Computed values

1. an O vacancy holding one H in amorphous In2O3 (in cells of 150 atoms), mean over sites: HISS (remark: a learned potential made the glass; not checked against measurements; leaves out levels buried in the valence band, so may be too shallow; some of its traps are shallow in r2SCAN, and may ionise in a larger cell) ε_def − E_CBM (occupied Kohn-Sham level), q = -1 -0.89 eV
2. O vacancy holding one H in amorphous In-W oxide (In:W = 5:1), mean over sites: HSE06 (remark: a learned potential made the glass; not checked against measurements; leaves out levels buried in the valence band, so may be too shallow; some of its traps are shallow in r2SCAN, and may ionise in a larger cell) ε_def − E_CBM (occupied Kohn-Sham level), q = -1 -1.19 eV
3. H interstitial in 1:2:4 (Al:Sn:Zn) amorphous Al-Sn-Zn oxide, mean over sites: DD-PBE0 (remark: a learned potential made the glass; not checked against measurements; leaves out levels buried in the valence band, so may be too shallow; some of its traps are shallow in r2SCAN, and may ionise in a larger cell) occupied Kohn–Sham defect level relative to the CBM, q = -1, hydroxyl beside two trapped electrons -2.28 eV
4. oxygen vacancy in amorphous In–Si–O (In:Si = 5:1), mean over 12 sites with 2 In + 1 Si around the O site: HSE06 (remark: a learned potential made the glass; probably too shallow; leaves out levels buried in the valence band; some of its traps are shallow in r2SCAN, and may ionise in a larger cell) ε_def − E_CBM (occupied Kohn-Sham level), q = 0 -1.46 eV